gallium(II) sulfide (GaS), two-dimensional structure / PW91 / ionization energy 6.34 eV
Cu2NCl (C2) / DFT-PBEsol / E_form 0.26 eV/atom
wurtzite GaN (P63mc), +2.4% biaxial strain in the (10-10) plane, other dimensions held / DFT-PBE / energy relative to the unstrained structure 16.34 meV/atom / mean in-plane stress (negative in compression) 8.961 GPa
WCu5 (P6_322), pressure: 9 GPa / DFT (r2SCAN) / density of states within about 0.4 eV of the Fermi energy 0.578 states/eV per atom
Ti3TaNb2C6 (P2/m), +4.5% [100]/[001] shear strain / DFT-PBE / computed electronic band gap 0.00 eV
IrNiGeSi (P4mm) / DFT-PBE / E_form -0.30 eV/atom
anhydrite (calcium sulfate), +1.6% strain applied along the [100] axis / DFT-PBEsol / energy relative to the unstrained structure 0.844 meV/atom / tension-positive uniaxial stress 1.728 GPa
Ti2RuFeO6 (R3) / DFT-PBEsol / atomic volume 9.6 Å3/atom